Calculated properties

compound	symmetry	functional	result
Ba2SrMn2O8	R-3m	MS0	volume 15.3 Å³/atom
Ag<sub>4</sub>Ge<sub>2</sub>S<sub>2</sub>Te<sub>3</sub>Se	P1	PET-OMat-S (machine-learned potential)	shear modulus (Hill average) 11.88 GPa; Young's modulus (Hill average) 32.48 GPa; Poisson's ratio (Hill average) 0.366; longitudinal speed of sound in a polycrystal 3.203 km/s; transverse speed of sound in a polycrystal 1.471 km/s; elastic Debye temperature 162.9 K